First-principles data

An O atom (bonded to 1 In, 1 Ga and 2 Zn at 1.88 to 2.16 Å) in amorphous InGaZnO4 of low density (5.24 g/cm³) (defect-free, quenched sample 7) was studied in HSE06 on r²SCAN geometries (remark: such values missed their lab check; a learned potential made the glass), where its quadrupole coupling C_Q of ¹⁷O equals 2.52 MHz.